DFT results

With optB88-vdW, we obtain for Ta2W2Co (I4/mmm) (remark: not the ground state; doubtful: it includes the strain energy of another functional's geometry) a ΔE_f of -0.07 eV atom⁻¹.